Formula  Case  Functional  d(Ag–N_ring) [angstrom]  Length of the Ag–O(aqua) bond [angstrom]
aqueous [Ag(CH2N5)(H2O)]  linear, singlet, ligand bound by 1 ring N; ligand, in any protonation state: 5-aminotetrazolate  B3LYP-D4/C-PCM with no outer waters  2.086  2.174